DFT (r2SCAN) predicts that Y2NiPd (No. 11) has a states at the Fermi level of 0.71 per eV per atom.